O vacancy near the interface of HfO2/SiO2 on Si(001) (model 2), 1.1 Å into the amorphous HfO2 from interface 3, the second interface of SiO2 with HfO2, at a site bonded to 2 Hf + 1 Si, Fermi level at the VBM of Si, against O2 molecules
functional: hybrid DFT (HSE06)
remark: one site in one model; includes a wider rearrangement of the stack; not converged with the cell's size; a lower structure may be missing; not checked against measurements
defect formation energy E_f for q = +2: 4.12 eV

GaN, As substituting for N complexed with B substituting for Ga (AsN–BGa), charge +1, spin 1/2, about Cs symmetry, nucleus: Ga with 3 N at 1.92 to 1.93 Å and 1 As at 2.31 Å, 2.31 Å from the atom with the most spin, mean of 2 alike
functional: PBEsol on HSE06 geometries
remark: the isotropic part lacks core polarization
⁶⁹Ga isotropic hyperfine coupling: -22.1 MHz
⁶⁹Ga anisotropic hyperfine parameter b (A∥ = a + 2b): 3.90 MHz

non-crystalline Ga-Zn oxide of metal composition Ga:Zn = 1:5, O atom (bonded to 4 Zn; 3.87 Å from the defect) at interstitial H (charge +1; as a hydroxyl; nearest metals Zn at 2.3 Å, Zn at 2.3 Å, Zn at 2.4 Å, Zn at 2.6 Å and Zn at 2.9 Å)
functional: LAK on r2SCAN geometries
remark: such values missed their lab check; a learned potential made the glass
¹⁷O NMR quadrupolar coupling parameter C_Q: -1.77 MHz

gallium vacancy near the heterointerface of pseudomorphic Al₀.₂₅Ga₀.₇₅N grown on GaN(0001), 6.1 Å into the Al0.25Ga0.75N from interface 2, the N face, (000-1), of GaN against Al0.25Ga0.75N, at a site bonded to 4 N
functional: hybrid DFT (HSE06)
remark: one site in one model; the defect moves or rebonds away from this site
total spin magnetisation in charge state +2: 1 μ_B
minimum N–N distance across the vacancy (q = +2): 1.43 Å
largest local magnetic moment by Hirshfeld analysis, on N, charge state +2: 0.59 μ_B

bare Pt(111), ordered monolayer of the thiol C12H23F3S (R-SH → RS* + ½ H2, R = 12,12,12-trifluorododecyl), 3.75 molecules per nm², 1 per cell
functional: optB88-vdW on rev-vdW-DF2 geometries
remark: not checked against measurements
energy change per molecule on reaction of the gas with the uncoated surface (negative if energy is released): -2.96 eV

Si–O bond-breaking reaction of HF with the gallium silicate cluster SiF₃-OGa(OH)₂(H₂O) in water, 3 further explicit waters, etchant at 1 mol/L, associative path
functional: PBE0-D3(BJ)/SMD//B3LYP-D4
remark: this method missed its lab check; the metal has fewer neighbors than in many solids, so may react far more easily than its film; the metal may hold too few waters; forms with a further bridge, which can be much lower, were left out
ΔG‡(25 °C, largest rise from reactants or any earlier minimum): 36.2 kJ/mol
log10(k_Eyring/s⁻¹) per bond at 25 °C with 1 mol/L etchant: 6.5

the reaction NiN* → Ni* + N* on Al-terminated NiAl(100)
functional: r2SCAN+rVV10//rev-vdW-DF2
remark: this method puts whole depositions too far uphill
energy of reaction with all species adsorbed separately: -0.99 eV

vapor-phase SiF₂ insertion into a bond of Ta(CH₃)₃Cl₂ producing Ta(SiF₂CH₃)(CH₃)₂Cl₂
functional: ωB97X-D3(BJ)
Ta···C distance for the cleaved bond in the product: 3.93 Å
Ta–C Mayer bond order in the product (broken bond): 0.00
r_Ta–Si (new bond, product geometry): 2.62 Å
product Mayer bond order for the newly created Ta–Si bond: 0.94
r_Si–C (new bond, product geometry): 1.85 Å
product Mayer bond order for the newly created Si–C bond: 1.14

In at the Rh(111)/β-Si₃N₄(0001) coincidence interface, one solute atom per 1.56 nm², matched at 25:3 surface cells, rotated by 30°, Si3N4 strained by 2% and 2%
functional: DFT (PBEsol)
remark: not checked against measurements; an idealized interface, with no sites tried inside the Si3N4
solute segregation energy to the lowest-energy site from a substitutional site in bulk Rh (negative if bound): -0.81 eV

a free-standing (0001) film of 7 cation layers cut from wurtzite (P63mc) ZnO, 2×2 cell, with 2 × (OH⁻ added on the positive face and H⁺ added on the negative face), doped with 1 Ga for Zn and 1 N for O per 36 Å² cell, dopants in the outermost cation layer at the polarization's positive face
functional: one-shot HSE06 on r2SCAN+rVV10 orbitals and geometries
remark: not checked against measurements; sensitive to the arrangement of H; the k-mesh can miss a band edge
IE (positive polar face): 6.00 eV
ionisation energy at the polarisation's negative face: 5.34 eV
electron affinity (EA) on the face with positive polarisation charge: 3.79 eV
electron affinity χ of the negatively poled surface: 3.14 eV
calculated band gap (counting any surface states): 2.21 eV

the reaction SiHCl3* → SiHCl2* + Cl* on Co/Si-terminated CoSi(100) precovered with 1.9 (Cp) per nm², 1.56 nm² cell
functional: optB88-vdW//rev-vdW-DF2
remark: the same calculation in rev-vdW-DF2 missed its lab check on clean surfaces' barriers; DFT didn't follow the whole path; it binds differently on the clean surface; the clean surface's cell may differ in width
difference in gas-referenced transition-state energy between the covered and clean surfaces (covered − clean): 0.51 eV

Cl loss from Al(CH₃)₂Cl* to give Al(CH₃)₂* and Cl* on the Al-terminated (100) facet of RuAl already carrying 14.9 Al adatoms per nm², 1.07 nm² cell
functional: r2SCAN+rVV10//rev-vdW-DF2
remark: the same calculation in rev-vdW-DF2 missed its lab check on clean surfaces' barriers; the layer is metastable
reaction barrier measured from the adsorbed reactant: 0.39 eV
transition-state energy relative to the gas-phase reactant: -1.01 eV
difference in gas-referenced transition-state energy between the covered and clean surfaces (covered − clean): 0.26 eV